DFT results

[PBEsol on HSE06 geometries] tetragonal strontium titanium oxide, Al substitutional on Ti adjacent to a F substitutional on O, charge +1, spin 1/2, on the O site with 4 Sr and 2 Ti at a mean 2.49 Å, about C1 symmetry, nucleus: Sr with 11 O at 2.68 to 2.82 Å and 1 F at 2.94 Å, 2.72 Å from the atom with the most spin (remark: some of the distortion may be the host's own; the sign means little, as η is near 1): ⁸⁷Sr quadrupolar coupling constant CQ = 14.4 MHz
[DD-PBE0 on HSE06 geometries] HfO2 (Pca21), Sr on Hf's site next to Ta on Hf's site, charge 0, spin 1/2, about C1 symmetry, nucleus: Sr with 8 O at 2.31 to 3.05 Å, part of the defect, 2.32 Å from the atom with the most spin (remark: this charge is never the stable one; the electron may be partly the host's own; the sign means little, as η is near 1): ⁸⁷Sr quadrupolar coupling constant CQ = -40.6 MHz